With DFT-r2SCAN, we obtain for glassy S-As-Se-Ge (23 at.% As, 23 at.% Se and 14 at.% Ge, balance S) (remark: a learned potential made the glass) a static dielectric constant of 7.40.